Calculated properties

[r²SCAN+rVV10] NaCu3S2 (space group No. 166): ρ_calc = 3.72 g/cc, energy above the convex hull of competing phases = 89 meV/atom, energy of cohesion = 3.73 eV/atom